Calculated properties

According to r2SCAN+rVV10, Y5BiTe4 (space group I4/mmm) has a mean imaginary dielectric constant ε₂ due to interband transitions at wavelengths of 800 to 2500 nm of 4.0.
At the DFT (r2SCAN) level, Co₄YLa (space group Pmmm) shows a mean atomic volume of 18.7 Å3/atom.